* N on O's site near the interface of SiO2 on Si(001), 0.5 Å into the amorphous SiO2 from interface 2, at a site bonded to 2 Si: HSE06 (remark: one site in one model) total spin magnetic moment (q = +1) 0.00 μ_B, shortest bond distance from the N atom, to a neighbouring Si, charge state +1 1.791 Å, IAO charge of the N atom, charge state +1 -1.05 e
* Si on C's site near the interface of nitrided SiO2 on 4H-SiC(11-20), 3.8 Å into the 4H-SiC from interface 2, at a site bonded to 4 Si: HSE06 (remark: one site in one model) total spin magnetic moment (q = +2) 0.00 μ_B, shortest bond distance from the Si atom, to a neighbouring N, charge state +2 2.117 Å, IAO charge of the Si atom, charge state +2 0.04 e
* V_O+NH defect near the interface of monoclinic-phase HfO₂(001) on amorphous SiO₂, 2.0 Å into the amorphous SiO2 from interface 1: HSE06 (remark: one site in one model) total spin magnetic moment (q = +2) 0.00 μ_B